First-principles data

According to Boltzmann equation in PET-MAD, on a structure that the potential relaxed and DFT didn't, with Rb's mass set to 204, F8LaRbSr2 (I4/mmm, No. 139) (temperature: 300, mass of: Rb, mass: 204.0) has an off-diagonal share of the phonon thermal conductivity at 300 K (BTE, machine-learned force field, mass of one atomic species changed) of 10 %, a 4ph share of the total scattering rate of heat-carrying phonons at 300 K (phonon BTE with an ML potential, mass substitution on one element) of 6 % and a mean free path above which phonons carry half of the heat at 300 K (Boltzmann transport equation, machine-learned potential, altered mass for one element) of 34.8 nm.